Calculated properties

compound	space group	case	method	remark	result
dangling bond of Ge3≡Ge• type near the Ge(001)/GeO2 interface	-	1.5 Å into the Ge from interface 2, total charge +1, reaction: Ge-H → bare Ge + H in a nearby bond	HSE	one path at one site in one model; a carrier stays in the bands, so the reacting atoms have another charge; not checked against measurements	forward energy barrier 2.04 eV; reverse activation energy 0.62 eV; ΔE_rxn 1.41 eV
SiHCl3* → SiHCl2* + Cl* on the Si-terminated Mo5Si3(110) surface	-	-	r2SCAN+rVV10//rev-vdW-DF2	not checked against measurements	ΔE_rxn (species adsorbed separately) -2.05 eV
OH-terminated amorphous SiO2 (4.1 OH nm⁻²)	-	reaction O-H* + Hf(OiPr)4 → O-Hf(OiPr)3* + iPrOH (Hf(OiPr)4 = tetraisopropoxohafnium) at a full inhibitor layer of acetic acid (bound by AcOH + OH* → C2H3O2* + H2O; 3.4 per nm²), 1.45 nm² supercell	HSE06-D3(BJ)//r2SCAN+rVV10	not checked against measurements; from a constrained structure, not a true saddle; one patch of a glass that a learned potential made; the slab has a lower form; the true top may be higher	transition-state energy relative to the separated reactants -0.56 eV; activation barrier relative to the adsorbed state 0.88 eV; ΔE_TS, inhibited minus uninhibited surface, each at its best site 0.78 eV
gaseous AlMe2Cl	-	name: chlorodimethylaluminium (DMAC)	r2SCAN-D4//ωB97X-D3(BJ)	this method's mean absolute error is over its lab check's limit	vertical ionisation energy (VIE) 9.67 eV
an O vacancy near the interface of amorphous Al2O3 on amorphous SiO2	-	4.1 Å into the amorphous Al2O3 from interface 2, at a site bonded to 3 Al	TASK	one site in one model; shallow levels aren't counted; includes a wider rearrangement of the stack; the carrier is trapped on other atoms nearby; a lower structure may be missing	most stable defect charge state with the Fermi energy at the amorphous Al2O3 valence-band edge 2 e; thermodynamically stable charge state for E_F at the a-Al2O3 CBM 0.00 e
interstitial H in amorphous InGaZnO4 of low density (4.75 g/cm³)	-	168-atom sample no. 1, Fermi level at the conduction band minimum, against ½H2	HISS	a learned potential made the glass; not checked against measurements	ΔE_f of the most stable configuration among the sites, q = +1 -0.48 eV; formation energy at the energetically preferred site for net charge -1, taking only the hydride form for the -1 state -0.05 eV
orthorhombic NiSi	Pnma	Cr-on-Ni substitution (CrNi)	GGA-PBEsol	not checked against measurements; it's magnetic in only some functionals	formation energy above that of the most favorable Cr site, at the Ni-rich extreme where the formation energy of a native defect falls to zero 0.28 eV; formation energy above that of the most favorable Cr site, at the Si-rich extreme where the formation energy of a native defect falls to zero 0.00 eV; formation energy relative to the most stable Cr site, at the midpoint of the chemical potential range 0.00 eV
gas-phase reaction SiF3(hmds) → SiF3 + hmds	-	hmds: bis(trimethylsilyl)amido	a collision-limit estimate on CCSD(T)//PBE0-D3(BJ)	not checked against measurements	log10 k_∞ (s⁻¹), upper bound, 200 °C -37.2; log10 k_∞ (s⁻¹), upper bound, 300 °C -27.1; log10 k_∞ (s⁻¹), upper bound, 400 °C -20.0
monoclinic ZrO2	P21/c	Cd on Zr's site	r²SCAN	this charge state isn't settled	Cd–O nearest-neighbour bond length for charge +1 2.21 angstrom; Cd dopant offset from the lattice site at q = +1 0.26 angstrom
reactant complex of the gas-phase protolysis CuCl + HN(CH3)2 → Cu(N(CH3)2) + HCl	-	calculated as a singlet	ωB97X-D3(BJ)	-	Cu–Cl distance (bond broken in the reaction) 2.09 angstrom; Mayer bond index of the Cu-Cl bond that the reaction cleaves 0.98; H–N distance (bond broken in the reaction) 1.02 angstrom; Mayer bond index of the H-N bond that the reaction cleaves 0.96; copper–nitrogen distance for the bond that the reaction forms 1.96 angstrom; Mayer bond order of the new Cu–N bond made by the reaction 0.50
rock salt Ga0.75Sc0.25N with Y on 8.33% of the cation sites	-	stress-free, one quasi-random Ga32Sc12Y4N48 cell	r2SCAN+rVV10	-	V per cation 20.75 Å3
fcc Rh(110) with surface roughness modeled by 0.5 monolayer of extra Rh atoms at randomly chosen lattice positions	-	2 structures sampled and averaged, surface repeat unit of 123 Å²	r2SCAN + Boltzmann transport	this method missed its lab check	diffuse scattering fraction 1 - p (0 for specular scattering) 0.824; one surface's contribution to (ρ − ρ_0)d in a thick film, averaged over all current directions 4.92 μΩ cm nm; (ρ_film − ρ_0)·t/2 for a thick film with two identical surfaces, j ∥ [1-10] 3.91 μΩ cm nm; (ρ_film − ρ_0)·t/2 for a thick film with two identical surfaces, j ∥ [001] 5.93 μΩ cm nm